Computed values

DFT-LDA predicts that Mo2S2SeTe (P3m1) (+0.5% biaxial strain in the (0001) plane) has a volume of 19.6 Å³/atom.
PET-MAD-S 1.6 (machine-learned potential) predicts that hexagonal indium gallium sulfide InGaS3 (No. 194) has a volume of 21.2 Å³/atom.